ordered Ba0.5Ca0.5Ta0.5Nb0.5O3 (space group #216), +3% [001] uniaxial strain by optB88-vdW -> average volume per atom 13.8 Å³/atom
OsSn2 (space group #140) by PET-MAD-S 1.6 (machine-learned potential) -> average volume per atom 19.6 Å³/atom